DFT results

- PbCdS2 (#115), on the lattice of CdHgS2: GGA-PBEsol mean nearest-neighbour (NN) spacing 2.480 Å, average distance from the Pb site to its 4 nearest neighbors 2.673 Å
- B2 YMg (#221), +2.4% uniaxial strain along [110], other dimensions held: GGA-PBEsol mean nearest-neighbour (NN) spacing 3.255 Å, minimum first-shell distance around Mg 3.255 Å, first-shell Mg bond distance (max.) 3.307 Å
- Ti2CGa (#194), on the lattice of Ti2CSn: GGA-PBEsol mean nearest-neighbour (NN) spacing 2.329 Å, average distance from the Ga site to its 12 nearest neighbors 3.027 Å
- zinc-blende CdSe (F-43m), +1% biaxial strain in the (001) plane, other dimensions held: GGA-PBEsol mean nearest-neighbour (NN) spacing 2.651 Å, minimum first-shell distance around Se 2.651 Å, first-shell Se bond distance (max.) 2.651 Å
- CdSnSe2 (#166), on the lattice of PbCdSe2: GGA-PBEsol mean nearest-neighbour (NN) spacing 2.903 Å, average distance from the Sn site to its 6 nearest neighbors 3.001 Å
- ZrCO4 (I41/amd), on the lattice of ZrSiO4: GGA-PBEsol mean nearest-neighbour (NN) spacing 1.590 Å, average distance from the C site to its 4 nearest neighbors 1.452 Å
- Al2RhTi (#156), on the lattice of TiAgAl2: GGA-PBEsol mean nearest-neighbour (NN) spacing 2.702 Å, average distance from the Rh site to its 12 nearest neighbors 2.763 Å
- alpha-lithium aluminate (#166), +1.12% shear strain between [0001] and [1-100]: GGA-PBEsol mean nearest-neighbour (NN) spacing 1.957 Å, minimum first-shell distance around Li 2.085 Å, first-shell Li bond distance (max.) 2.112 Å
- α-Ti (P63/mmc), -3.6% biaxial strain in the (0001) plane, other dimensions held: GGA-PBEsol mean nearest-neighbour (NN) spacing 2.798 Å, minimum first-shell distance around Ti 2.798 Å, first-shell Ti bond distance (max.) 2.805 Å
- AlB2-type niobium diboride (#191), +2% uniaxial strain along [11-20], other dimensions held: GGA-PBEsol mean nearest-neighbour (NN) spacing 2.001 Å, minimum first-shell distance around Nb 2.429 Å, first-shell Nb bond distance (max.) 2.448 Å
- graphite (carbon) (#194), +4.5% shear strain between [1-100] and [11-20]: rev-vdW-DF2 mean nearest-neighbour (NN) spacing 1.403 Å, minimum first-shell distance around C 1.403 Å, first-shell C bond distance (max.) 1.445 Å
- PtRhCu2 (#139), on the lattice of Ru2RhPt: GGA-PBEsol mean nearest-neighbour (NN) spacing 2.675 Å, average distance from the Cu site to its 12 nearest neighbors 2.690 Å
- NaSrSb (P-62m), on the lattice of NaSrAs: GGA-PBEsol mean nearest-neighbour (NN) spacing 3.067 Å, average distance from the Sb site to its 9 nearest neighbors 3.136 Å
- WNbMo2 (Fm-3m), on the lattice of TaNbMo2: GGA-PBEsol mean nearest-neighbour (NN) spacing 2.767 Å, average distance from the W site to its 8 nearest neighbors 2.767 Å
- AlBNP (#156), +1% uniaxial strain along [11-20], other dimensions held: GGA-PBEsol mean nearest-neighbour (NN) spacing 1.769 Å, minimum first-shell distance around B 1.595 Å, first-shell B bond distance (max.) 1.595 Å
- carobbiite (potassium fluoride), +2% biaxial strain in the (001) plane, other dimensions held: GGA-PBEsol mean nearest-neighbour (NN) spacing 2.655 Å, minimum first-shell distance around K 2.655 Å, first-shell K bond distance (max.) 2.708 Å